GGA-PBEsol gives Tl2SbBi (space group P4/mmm) (+2% uniaxial strain along [001]) a lattice constant a of 4.705 Å, a lattice constant c of 5.282 Å, a density of 10.50 g/cm³, a mean distance to the nearest neighbour of 3.327 Å, a shortest distance from Tl to its first shell of neighbours of 3.327 Å and a longest distance from Tl to its first shell of neighbours of 3.537 Å. GGA-PBEsol gives trigonal Ti$_{2}$Co$_{2}$NiSi$_{4}$ (space group #156) (-1.5% biaxial strain in the (11-20) plane) a lattice constant a of 3.717 Å, a lattice constant c of 9.986 Å, a density of 5.262 g/cm³, a mean distance to the nearest neighbour of 2.313 Å, a shortest distance from Ni to its first shell of neighbours of 2.312 Å and a longest distance from Ni to its first shell of neighbours of 2.462 Å. GGA-PBE predicts that hexagonal La$_{2}$SSe$_{2}$ (space group #187) has a lattice constant a of 4.635 Å, a lattice constant c of 9.438 Å, a density of 4.424 g/cm³ and a mean distance to the nearest neighbour of 2.924 Å. GGA-PBEsol predicts that monoclinic BaSb$_{2}$ (space group #11) has a lattice constant a of 5.189 Å, a lattice constant b of 4.393 Å, a lattice constant c of 9.151 Å, a density of 6.192 g/cm³, a mean distance to the nearest neighbour of 3.114 Å and a β of the conventional cell of 101.7 °. r²SCAN predicts that trigonal ZrMo$_{3}$C$_{2}$N$_{2}$ (space group #164) has a lattice constant a of 2.958 Å, a lattice constant c of 11.57 Å, a density of 8.166 g/cm³, a mean distance to the nearest neighbour of 2.188 Å, a shortest distance from C to its first shell of neighbours of 2.148 Å and a longest distance from C to its first shell of neighbours of 2.378 Å. PBE+U gives rhombohedral Gd$_{2}$Fe$_{17}$C$_{3}$ (space group #166) a lattice constant a of 8.650 Å and a lattice constant c of 12.49 Å. PBE+D3(BJ) gives 1T-nickel ditelluride (-1% uniaxial strain along [0001]) a lattice constant a of 3.846 Å, a lattice constant c of 5.068 Å, a density of 8.029 g/cm³, a mean distance to the nearest neighbour of 2.575 Å, a shortest distance from Te to its first shell of neighbours of 2.575 Å and a longest distance from Te to its first shell of neighbours of 2.575 Å. Experimentally, unstrained NiTe2 (CdI2 type, P-3m1) has a = 3.843 Å (X-ray powder diffraction). Experimentally, unstrained NiTe2 (melonite, P-3m1) has a density of 7.575 g/cm³ (X-ray density). GGA-PBEsol predicts that trigonal ordered Ga$_{0.5}$Al$_{0.5}$Sb (space group #156) (+2% biaxial strain in the (11-20) plane) has a lattice constant a of 4.382 Å, a lattice constant c of 7.274 Å, a density of 4.745 g/cm³, a mean distance to the nearest neighbour of 2.671 Å, a shortest distance from Ga to its first shell of neighbours of 2.668 Å and a longest distance from Ga to its first shell of neighbours of 2.694 Å. rVV10 gives SnTiS2Se2 (space group P3m1) (+1% biaxial strain in the (0001) plane) a lattice constant a of 3.724 Å, a lattice constant c of 11.81 Å, a density of 4.551 g/cm³, a mean distance to the nearest neighbour of 2.597 Å, a shortest distance from Ti to its first shell of neighbours of 2.480 Å and a longest distance from Ti to its first shell of neighbours of 2.651 Å. GGA-PBEsol predicts that hexagonal Ta$_{3}$SnS$_{6}$ (space group #193) (-1.6% biaxial strain in the (11-20) plane) has a lattice constant a of 5.669 Å, a lattice constant c of 14.27 Å, a density of 7.061 g/cm³, a mean distance to the nearest neighbour of 2.481 Å, a shortest distance from Ta to its first shell of neighbours of 2.444 Å and a longest distance from Ta to its first shell of neighbours of 2.483 Å. PBE+U predicts that EuFe2Ni3P3 (space group Cmcm) has a lattice constant a of 3.576 Å, a lattice constant b of 11.83 Å and a lattice constant c of 11.40 Å. GGA-PBE gives tetragonal Ge$_{4}$S$_{2}$SeTe (space group #119) (at 2 GPa) a lattice constant a of 5.614 Å, a lattice constant c of 11.13 Å, a density of 5.312 g/cm³, a mean distance to the nearest neighbour of 2.697 Å, a shortest distance from Se to its first shell of neighbours of 2.812 Å and a longest distance from Se to its first shell of neighbours of 2.872 Å. GGA-PBEsol gives rhombohedral CdHgZr$_{2}$S$_{6}$ (space group #155) (-1.6% biaxial strain in the (0001) plane) a lattice constant a of 6.501 Å, a lattice constant c of 17.89 Å, a density of 5.232 g/cm³, a mean distance to the nearest neighbour of 2.467 Å, a shortest distance from Cd to its first shell of neighbours of 2.451 Å and a longest distance from Cd to its first shell of neighbours of 2.451 Å. GGA-PBE predicts that hexagonal FeGe (space group P6/mmm) (spins ferromagnetic) has a lattice constant a of 4.969 Å, a lattice constant c of 4.058 Å, a density of 7.376 g/cm³ and a mean distance to the nearest neighbour of 2.485 Å. When FeGe (hexagonal, P6/mmm) is measured, a = 4.997 Å. GGA-PBE predicts that monoclinic ordered Ta$_{0.5}$Nb$_{0.5}$P (space group #5) (-1% biaxial strain in the (010) plane) has a lattice constant a of 4.680 Å, a lattice constant b of 11.52 Å, a lattice constant c of 7.396 Å, a density of 8.841 g/cm³, a mean distance to the nearest neighbour of 2.529 Å and a shortest distance from Nb to its first shell of neighbours of 2.528 Å. GGA-PBEsol predicts that a sheet of MoSeTe has a lattice constant a of 3.312 Å, a lattice constant b of 6.067 Å, a mean distance to the nearest neighbour of 2.591 Å, a height between the outermost atoms of 3.918 Å, a shortest distance from Mo to its first shell of neighbours of 2.494 Å and a longest distance from Mo to its first shell of neighbours of 2.811 Å.